Sc3CuZn2 [P4/mmm] was studied in r2SCAN meta-GGA, where its mean Bader charge (Sc) equals 1.47 e, its mean Bader charge (Cu) equals -1.58 e and its mean Bader charge (Zn) equals -1.41 e.
RaCa(BO3)F [No. 8] was studied in r2SCAN meta-GGA, where its mean Bader charge (Ra) equals 1.69 e, its mean Bader charge (Ca) equals 1.61 e, its mean Bader charge (B) equals 2.39 e, its mean Bader charge (O) equals -1.61 e and its mean Bader charge (F) equals -0.86 e.
Within r2SCAN+rVV10, C13H14N2O2S [No. 4] is found to have a mean Bader charge (C) of 0.05 e, a mean Bader charge (H) of 0.08 e, a mean Bader charge (O) of -1.38 e, a mean Bader charge (N) of -0.85 e and a mean Bader charge (S) of 2.60 e.
V5Ru6In [No. 71] was studied in r2SCAN meta-GGA, where its mean Bader charge (V) equals 1.14 e, its mean Bader charge (Ru) equals -1.02 e and its mean Bader charge (In) equals 0.38 e.
Within r2SCAN meta-GGA, GdCoIn5 [No. 123] is found to have a mean Bader charge (Gd) of 1.30 e, a mean Bader charge (Co) of -0.48 e and a mean Bader charge (In) of -0.16 e.
Within r2SCAN+rVV10, Rb2U2ZrS6 [No. 12] is found to have a mean Bader charge (Rb) of 0.82 e, a mean Bader charge (U) of 1.96 e, a mean Bader charge (Zr) of 2.09 e and a mean Bader charge (S) of -1.28 e.
Within r2SCAN meta-GGA, ordered HfGa0.5Al0.5 [No. 38] is found to have a mean Bader charge (Hf) of 1.03 e, a mean Bader charge (Ga) of -1.75 e and a mean Bader charge (Al) of -0.30 e.
Within r2SCAN meta-GGA, La2YPd9 [P4/mmm] is found to have a mean Bader charge (La) of 1.47 e, a mean Bader charge (Y) of 1.74 e and a mean Bader charge (Pd) of -0.52 e.
Within r2SCAN meta-GGA, Ca2Mg3Ga2 [No. 12] is found to have a mean Bader charge (Ca) of 1.31 e, a mean Bader charge (Mg) of 0.94 e and a mean Bader charge (Ga) of -2.73 e.
LaNbSi3 [No. 194] was studied in r2SCAN meta-GGA, where its mean Bader charge (La) equals 1.53 e, its mean Bader charge (Nb) equals 0.80 e and its mean Bader charge (Si) equals -0.78 e.
SmZn3P3 [No. 194] was studied in r2SCAN meta-GGA, where its mean Bader charge (Sm) equals 1.73 e, its mean Bader charge (Zn) equals 0.66 e and its mean Bader charge (P) equals -1.24 e.
Within r2SCAN meta-GGA, La2ZnAl [No. 123] is found to have a mean Bader charge (La) of 1.11 e, a mean Bader charge (Zn) of -1.05 e and a mean Bader charge (Al) of -1.17 e.
LiGeF3 [R-3] was studied in r2SCAN+rVV10, where its mean Bader charge (Li) equals 0.92 e, its mean Bader charge (Ge) equals 1.47 e and its mean Bader charge (F) equals -0.80 e.
Within r2SCAN meta-GGA, ThIn [Pbcm] is found to have a mean Bader charge (Th) of 1.13 e and a mean Bader charge (In) of -1.13 e.
La3Au2Sb3 [No. 194] was studied in r2SCAN+rVV10, where its mean Bader charge (La) equals 1.60 e, its mean Bader charge (Au) equals -0.95 e and its mean Bader charge (Sb) equals -0.97 e.
BaAg2SnSe2S2 [No. 5] was studied in r2SCAN+rVV10, where its mean Bader charge (Ag) equals 0.32 e, its mean Bader charge (Ba) equals 1.52 e, its mean Bader charge (Sn) equals 1.44 e, its mean Bader charge (Se) equals -0.83 e and its mean Bader charge (S) equals -0.97 e.
Ta13Mo3 [Amm2] was studied in r2SCAN meta-GGA, where its mean Bader charge (Ta) equals 0.12 e and its mean Bader charge (Mo) equals -0.52 e.
Li3SnV4O12 [No. 1] was studied in r2SCAN+U, where its mean Bader charge (Li) equals 0.91 e, its mean Bader charge (Sn) equals 2.54 e, its mean Bader charge (V) equals 2.23 e and its mean Bader charge (O) equals -1.18 e.
Within r2SCAN+U, ZnFe4F12 [No. 12] is found to have a mean Bader charge (Zn) of 1.51 e, a mean Bader charge (Fe) of 1.89 e and a mean Bader charge (F) of -0.76 e.
Within r2SCAN+U, CoSb2O6 [No. 150] is found to have a mean Bader charge (Co) of 1.44 e, a mean Bader charge (Sb) of 3.10 e and a mean Bader charge (O) of -1.27 e.
La2O3 [No. 148] was studied in r2SCAN meta-GGA, where its mean Bader charge (La) equals 2.10 e and its mean Bader charge (O) equals -1.40 e.
RbCe2S6 [No. 71] was studied in r2SCAN+rVV10, where its mean Bader charge (Rb) equals 0.83 e, its mean Bader charge (Ce) equals 1.92 e and its mean Bader charge (S) equals -0.78 e.
Within r2SCAN meta-GGA, Nd10Au3As8O10 [I4/m] is found to have a mean Bader charge (Nd) of 2.06 e, a mean Bader charge (Au) of -0.52 e, a mean Bader charge (As) of -0.63 e and a mean Bader charge (O) of -1.40 e.
Ti2Ir3Sn2 [No. 160] was studied in r2SCAN meta-GGA, where its mean Bader charge (Ti) equals 1.54 e, its mean Bader charge (Ir) equals -1.43 e and its mean Bader charge (Sn) equals 0.61 e.
CeRuIn5 [P4/mmm] was studied in r2SCAN meta-GGA, where its mean Bader charge (Ce) equals 1.22 e, its mean Bader charge (Ru) equals -0.90 e and its mean Bader charge (In) equals -0.06 e.
B1 LaTe was studied in r2SCAN+rVV10, where its mean Bader charge (La) equals 1.49 e and its mean Bader charge (Te) equals -1.49 e.
Within r2SCAN+U, Ca2TiVO6 [C2/m] is found to have a mean Bader charge (Ca) of 1.61 e, a mean Bader charge (Ti) of 2.37 e, a mean Bader charge (V) of 2.23 e and a mean Bader charge (O) of -1.30 e.
tetragonal double perovskite Sr2ZnWO6 was studied in r2SCAN meta-GGA, where its mean Bader charge (Sr) equals 1.64 e, its mean Bader charge (Zn) equals 1.41 e, its mean Bader charge (W) equals 3.11 e and its mean Bader charge (O) equals -1.30 e.
Within r2SCAN+rVV10, Pd3Se4 [No. 166] is found to have a mean Bader charge (Pd) of 0.15 e and a mean Bader charge (Se) of -0.12 e.
Within r2SCAN meta-GGA, Tb3Cu3Sb4 [No. 220] is found to have a mean Bader charge (Tb) of 1.61 e, a mean Bader charge (Cu) of -0.46 e and a mean Bader charge (Sb) of -0.86 e.
Within r2SCAN meta-GGA, AcC2 [I4/mmm] is found to have a mean Bader charge (Ac) of 1.97 e and a mean Bader charge (C) of -0.98 e.
Within r2SCAN meta-GGA, BaMnGe [No. 129] is found to have a mean Bader charge (Ba) of 1.13 e, a mean Bader charge (Mn) of 0.50 e and a mean Bader charge (Ge) of -1.62 e.